Computed values

DFT (r2SCAN) gives a Zn atom (bonded to 5 O; 3.80 Å from the defect) at an O vacancy holding one H (charge -1; as H on metal; the missing O was bonded to 4 Zn; nearest metals Zn at 1.7 Å, Zn at 1.8 Å, Zn at 1.9 Å, Zn at 2.1 Å and Zn at 3.2 Å) in amorphous In-Zn oxide (In:Zn = 1:5) (remark: not checked against measurements; a learned potential made the glass; it may ionize in a larger cell; metals trap two of the electrons, and in HSE06 such forms are almost never as stable as charge +1; without the cell's charged background, about 0.2 eV higher per unit of positive charge; with the core hole its sign may differ) a ΔE_B(Zn 1s, initial state) with respect to the pristine-film Zn average of -0.43 eV and an initial-state Zn 1s core-level binding energy shift relative to the same atom in the defect-free structure of 0.07 eV.

DFT (r2SCAN) gives a Zn atom (bonded to 4 O; 3.49 Å from the defect) at an O vacancy (charge +2; the missing O was bonded to 2 In and 1 Zn; nearest metals Zn at 2.1 Å, In at 2.4 Å, In at 2.8 Å, Zn at 3.1 Å and Zn at 3.1 Å) in amorphous In-Ga-Zn-O (In:Ga:Zn = 2:1:3) (remark: not checked against measurements; a learned potential made the glass; includes a lasting rearrangement of the glass; without the cell's charged background, about 0.2 eV higher per unit of positive charge; with the core hole its sign may differ) a ΔE_B(Zn 1s, initial state) with respect to the pristine-film Zn average of -0.34 eV and an initial-state Zn 1s core-level binding energy shift relative to the same atom in the defect-free structure of -0.11 eV.

DFT (r2SCAN) gives a Zn atom (bonded to 4 O; 3.09 Å from the defect) at an O vacancy holding one H (charge +1; as H on metal; the missing O was bonded to 1 Ga and 3 Zn; nearest metals Zn at 1.9 Å, Ga at 2.0 Å, Zn at 2.0 Å, Zn at 2.4 Å and Zn at 3.1 Å) in amorphous gallium zinc oxide with an atomic Ga:Zn ratio of 1:5 (remark: not checked against measurements; a learned potential made the glass; without the cell's charged background, about 0.2 eV higher per unit of positive charge; with the core hole its sign may differ) a ΔE_B(Zn 1s, initial state) with respect to the pristine-film Zn average of 0.05 eV and an initial-state Zn 1s core-level binding energy shift relative to the same atom in the defect-free structure of -0.09 eV.

DFT (r2SCAN) gives a Zn atom (neighbours O at 1.94, 1.94 and 1.98 Å; H at 1.81 Å; nearest metal Zn at 2.73 Å; 1.81 Å from the defect) at an O vacancy holding one H (charge +1; as H on metal; the missing O was bonded to 4 Zn; nearest metals Zn at 1.9 Å, Zn at 1.9 Å, Zn at 2.0 Å, Zn at 2.5 Å and Zn at 3.5 Å) in amorphous In-Zn oxide (In:Zn = 1:2) (remark: not checked against measurements; a learned potential made the glass; without the cell's charged background, about 0.2 eV higher per unit of positive charge; with the core hole its sign may differ) a ΔE_B(Zn 1s, initial state) with respect to the pristine-film Zn average of 0.83 eV and an initial-state Zn 1s core-level binding energy shift relative to the same atom in the defect-free structure of 0.91 eV.

DFT (r2SCAN) gives a Zn atom (bonded to 4 O; 3.97 Å from the defect) at interstitial H (charge -1; as a hydroxyl; nearest metals Zn at 2.4 Å, Zn at 2.4 Å, Zn at 2.7 Å, Zn at 2.8 Å and Zn at 2.9 Å) in amorphous indium zinc oxide with an atomic In:Zn ratio of 1:3 (remark: not checked against measurements; a learned potential made the glass; it may ionize in a larger cell; metals trap two of the electrons, and in HSE06 such forms are almost never as stable as charge +1; includes a lasting rearrangement of the glass; without the cell's charged background, about 0.2 eV higher per unit of positive charge; with the core hole its sign may differ) a ΔE_B(Zn 1s, initial state) with respect to the pristine-film Zn average of 0.16 eV and an initial-state Zn 1s core-level binding energy shift relative to the same atom in the defect-free structure of 0.06 eV.

DFT (r2SCAN) gives a Zn atom (bonded to 4 O; 3.23 Å from the defect) at interstitial H (charge -1; as a hydroxyl; nearest metals Ga at 2.4 Å, Ga at 2.6 Å, Ga at 2.6 Å, Zn at 2.7 Å and Zn at 2.8 Å) in amorphous In-Ga-Zn oxide (In:Ga:Zn = 1:1:4) (remark: not checked against measurements; a learned potential made the glass; it may ionize in a larger cell; metals trap two of the electrons, and in HSE06 such forms are almost never as stable as charge +1; includes a lasting rearrangement of the glass; without the cell's charged background, about 0.2 eV higher per unit of positive charge; with the core hole its sign may differ) a ΔE_B(Zn 1s, initial state) with respect to the pristine-film Zn average of 0.28 eV and an initial-state Zn 1s core-level binding energy shift relative to the same atom in the defect-free structure of 0.15 eV.

DFT (r2SCAN) predicts that a Zn atom (bonded to 4 O; 3.87 Å from the defect) at interstitial H (charge -1; as a hydroxyl; nearest metals Zn at 2.4 Å, Zn at 2.5 Å, Zn at 2.6 Å, Zn at 2.6 Å and Ga at 3.2 Å) in amorphous gallium zinc oxide with an atomic Ga:Zn ratio of 1:2 (remark: not checked against measurements; a learned potential made the glass; metals trap two of the electrons, and in HSE06 such forms are almost never as stable as charge +1; includes a lasting rearrangement of the glass; without the cell's charged background, about 0.2 eV higher per unit of positive charge; with the core hole its sign may differ) has a ΔE_B(Zn 1s, initial state) with respect to the pristine-film Zn average of -0.08 eV and an initial-state Zn 1s core-level binding energy shift relative to the same atom in the defect-free structure of 0.03 eV.

DFT (r2SCAN) gives a Zn atom (bonded to 3 O; to 4 O without the defect; 1.82 Å from the defect) at an O vacancy (charge 0; the missing O was bonded to 4 Zn; nearest metals Zn at 1.8 Å, Zn at 1.8 Å, Zn at 1.9 Å, Zn at 3.0 Å and Ga at 3.3 Å) in amorphous gallium zinc oxide with an atomic Ga:Zn ratio of 1:1 (remark: not checked against measurements; a learned potential made the glass; with the core hole its sign may differ) a ΔE_B(Zn 1s, initial state) with respect to the pristine-film Zn average of 0.64 eV and an initial-state Zn 1s core-level binding energy shift relative to the same atom in the defect-free structure of 0.56 eV.